Computed values

| crystal | space group | system | functional | remark | result | lab value |
|---|---|---|---|---|---|---|
| MgLi6Zn | P4/mmm | - | PET-OMAD-S (machine-learned potential) | - | lowest optical-branch frequency at the BZ center (negative for an imaginary mode) 45.35 1/cm | - |
| ordered Hg$_{0.5}$Zn$_{0.5}$Se$_{0.25}$Te$_{0.75}$ | #160 | - | Stillinger-Weber (force field) | - | lowest optical-branch frequency at the BZ center (negative for an imaginary mode) 31.49 1/cm | - |
| ordered NiP$_{0.5}$As$_{0.5}$ | #187 | - | PET-OMAD-S (machine-learned potential) | - | lowest optical-branch frequency at the BZ center (negative for an imaginary mode) 131.3 1/cm | - |
| CaPb$_{3}$ | #221 | - | LDA | - | lowest optical-branch frequency at the BZ center (negative for an imaginary mode) 46.29 1/cm | - |
| Sc2AlN3 | Immm | - | PBEsol | - | lowest optical-branch frequency at the BZ center (negative for an imaginary mode) 125.1 1/cm | - |
| GaN | - | (0001) in-plane biaxial strain of -0.75% | PBEsol | - | lowest optical-branch frequency at the BZ center (negative for an imaginary mode) 136.1 1/cm; average electronic part of the relative permittivity 5.787; directionally averaged long-wavelength refractive index 2.406 | unstrained GaN (hexagonal, P63mc): electronic permittivity = 5.35 (298 K), refractive index = 2.33 (at 1240 nm, at 1 eV) |
| ordered Ru$_{2}$Ge$_{0.5}$Sn$_{0.5}$ | #187 | - | MACE-MPA-0 (machine-learned potential) | - | lowest optical-branch frequency at the BZ center (negative for an imaginary mode) -97.64 1/cm | - |
| ordered Na$_{0.5}$Li$_{0.5}$LaSn$_{2}$O$_{6}$ | #6 | - | MACE-MPA-0 (machine-learned potential) | - | lowest optical-branch frequency at the BZ center (negative for an imaginary mode) 95.74 1/cm | - |
| ScSbSe3 | Immm | - | MACE-MPA-0 (machine-learned potential) | doubtful: it relaxed to a cell whose proportions differ from the given one's by over 8% | lowest optical-branch frequency at the BZ center (negative for an imaginary mode) -92.43 1/cm | - |
| L10 PtPd | P4/mmm | +1.5% biaxial strain in the (001) plane | PET-OMat-S (machine-learned potential) | - | lowest optical-branch frequency at the BZ center (negative for an imaginary mode) 143.1 1/cm | - |
| Au$_{2}$PbSb$_{2}$ | #63 | - | PBE | - | lowest optical-branch frequency at the BZ center (negative for an imaginary mode) -33.46 1/cm | - |
| Mg2STe | P3m1 | - | PET-OMAD-S (machine-learned potential) | - | lowest optical-branch frequency at the BZ center (negative for an imaginary mode) 54.73 1/cm | - |
| W$_{3}$Re | #71 | +3% strain applied along the [001] axis | r2SCAN | - | lowest optical-branch frequency at the BZ center (negative for an imaginary mode) 93.69 1/cm | - |
| hexagonal LuSi$_{2}$ | - | under biaxial strain of +1.5% in the (0001) plane, other dimensions fixed | PBE | - | lowest optical-branch frequency at the BZ center (negative for an imaginary mode) 142.5 1/cm | - |
| Li2GaAlGe2 | R3m | +5.4% shear strain between [11-20] and [0001] | SevenNet-l3i5+D3(BJ) (machine-learned potential) | - | lowest optical-branch frequency at the BZ center (negative for an imaginary mode) 70.20 1/cm | - |
| CrB-type ScSi | - | - | r2SCAN | - | lowest optical-branch frequency at the BZ center (negative for an imaginary mode) 191.9 1/cm | - |
| MnPtSb | #216 | - | r2SCAN | - | lowest optical-branch frequency at the BZ center (negative for an imaginary mode) 159.4 1/cm | - |
| LiLaCdP2 | Pmmm | - | PBEsol | - | lowest optical-branch frequency at the BZ center (negative for an imaginary mode) 53.76 1/cm | - |
| SiC | P63/mmc | +2% uniaxial strain along [11-20] | LDA | - | lowest optical-branch frequency at the BZ center (negative for an imaginary mode) 142.8 1/cm | - |
| CdSnN$_{2}$ | #160 | - | PET-MAD-S 1.6 (machine-learned potential) | - | lowest optical-branch frequency at the BZ center (negative for an imaginary mode) 72.60 1/cm | - |
| BaCuSF | #129 | lattice fixed to that of BaCuSeF | PBEsol | - | lowest optical-branch frequency at the BZ center (negative for an imaginary mode) 26.84 1/cm; average electronic part of the relative permittivity 5.686; directionally averaged long-wavelength refractive index 2.385 | - |
| BaZrO$_{3}$ | #140 | under uniaxial strain of -1.5% in the [001] direction, other dimensions fixed | SevenNet-0 (machine-learned potential) | - | lowest optical-branch frequency at the BZ center (negative for an imaginary mode) -50.05 1/cm | - |
| hexagonal PtSn | - | -3% strain applied along the [11$\bar{2}$0] axis | r2SCAN | - | lowest optical-branch frequency at the BZ center (negative for an imaginary mode) 73.74 1/cm | - |
| BC$_{2}$As | #25 | (100) in-plane biaxial strain of -1% | PET-MAD-S 1.6 (machine-learned potential) | - | lowest optical-branch frequency at the BZ center (negative for an imaginary mode) 362.5 1/cm | - |
| fluorite-type CoSi2 | Fm-3m | - | LDA | - | lowest optical-branch frequency at the BZ center (negative for an imaginary mode) 349.2 1/cm | - |
| ordered Na$_{0.5}$Li$_{0.5}$MgPdH$_{3}$ | #164 | - | PET-OMat-S (machine-learned potential) | - | lowest optical-branch frequency at the BZ center (negative for an imaginary mode) -554.2 1/cm | - |
| Mn2HF | P-4m2 | - | MACE-MPA-0 (machine-learned potential) | doubtful: it relaxed to a cell whose proportions differ from the given one's by over 8% | lowest optical-branch frequency at the BZ center (negative for an imaginary mode) 23.02 1/cm | - |
| ordered HgS$_{0.5}$Se$_{0.5}$ | #166 | - | SevenNet-0 (machine-learned potential) | - | lowest optical-branch frequency at the BZ center (negative for an imaginary mode) -133.6 1/cm | - |
| Fe$_{4}$Co$_{3}$Ni | #25 | - | SevenNet-l3i5 (machine-learned potential) | - | lowest optical-branch frequency at the BZ center (negative for an imaginary mode) 95.14 1/cm | - |
| Ba2PTaS6 | No. 148 | - | PET-OMat-S (machine-learned potential) | - | lowest optical-branch frequency at the BZ center (negative for an imaginary mode) -256.9 1/cm | - |
| NiPS$_{3}$ | #12 | - | rVV10 | - | lowest optical-branch frequency at the BZ center (negative for an imaginary mode) 106.4 1/cm | - |
| PbSrTi$_{2}$O$_{6}$ | #225 | - | PBEsol | - | lowest optical-branch frequency at the BZ center (negative for an imaginary mode) -115.7 1/cm; average electronic part of the relative permittivity 7.492; directionally averaged long-wavelength refractive index 2.737; extraordinary minus ordinary refractive index 0.000 | Pb0.5Sr0.5TiO3 (alloy): refractive index = 2.27 (film, at 532 nm) |